Simulation summary

Br10CoY6 in P-1 / DFT-HSE06 / calculated least direct gap 0.86 eV
Rb2KThF8 in I-4m2 / DFT-HSE06 / calculated least direct gap 0.37 eV / calculated band gap with spin-orbit coupling 0.36 eV
AcCd3P3 in P63/mmc / DFT-HSE06 / calculated least direct gap 1.29 eV / calculated band gap with spin-orbit coupling 1.14 eV / calculated least direct gap with spin-orbit coupling 1.26 eV
CoF6In in P-1 / DFT-HSE06 / calculated least direct gap 4.01 eV
InMnS4Sc in Imma / DFT-HSE06 / calculated least direct gap 0.87 eV
B3H12NaZn in P21/c / DFT-HSE06 / calculated least direct gap 7.34 eV / calculated band gap with spin-orbit coupling 7.09 eV
AlMo2O8Tl in P-3m1 / DFT-HSE06 / calculated least direct gap 5.32 eV / calculated band gap with spin-orbit coupling 5.19 eV / calculated least direct gap with spin-orbit coupling 5.25 eV
Tl2MnF4 in I4/mmm / DFT-HSE06 / calculated least direct gap 3.53 eV / calculated band gap with spin-orbit coupling 3.32 eV